Experiment gives Sr(Ga0.5Ta0.5)O3 (alloy, cubic perovskite, Pm-3m) a static permittivity of 27 (ceramic, at 1 MHz). We ran DFT (PBEsol) on tetragonal strontium gallium tantalate (Sr$_{2}$GaTaO$_{6}$) in I4/m and found that its static dielectric constant κ is 27.1.